Calculated properties

Calculations on CaNbIr (space group P4/nmm, tetragonal) with DFT-r2SCAN yield a reflectance at a wavelength of 450 nm of 33 %, a reflectance at a wavelength of 550 nm of 39 %, a reflectance at a wavelength of 633 nm of 43 % and a reflectance at a wavelength of 650 nm of 43 %.